CdZn2Bi2 (P-3m1) by PBEsol → electronic density of states near the Fermi level (within about 0.2 eV) 0.328 states/eV per atom, Hill shear modulus 11.63 GPa, polycrystalline Young's modulus (Hill) 32.32 GPa, C11 63.36 GPa, C12 44.78 GPa, C13 36.58 GPa
Co7Al (Fm-3m), +2.25% (001) biaxial strain by TM → electronic density of states near the Fermi level (within about 0.2 eV) 0.859 states/eV per atom, spin polarization near E_F -54.73 %, maximum local spin moment 1.669 μB
Cu2GaAlO2Se2 (C2) by PBEsol → electronic density of states near the Fermi level (within about 0.2 eV) 0.060 states/eV per atom
Cu2Sn (P63/mmc) by r2SCAN → electronic density of states near the Fermi level (within about 0.2 eV) 0.266 states/eV per atom
Y4O3 (I4/mmm) by HSE06 → electronic density of states near the Fermi level (within about 0.2 eV) 0.413 states/eV per atom
hydrogen chloride (Fm-3m), pressure: 1.5 GPa by rev-vdW-DF2 → electronic density of states near the Fermi level (within about 0.2 eV) 0.326 states/eV per atom, avg. Fermi velocity v_F 3.104 10⁵ m/s, enthalpy relative to the Pnma phase 1095 meV/atom
CePt4In (F-43m) by rev-vdW-DF2 (remark: doubtful: the smearing may have much effect on the result) → electronic density of states near the Fermi level (within about 0.2 eV) 1.028 states/eV per atom
Zr2VS2Se4 (P3m1) by r2SCAN+D3(BJ) → electronic density of states near the Fermi level (within about 0.2 eV) 0.251 states/eV per atom, spin polarization near E_F 73.84 %, maximum local spin moment 1.456 μB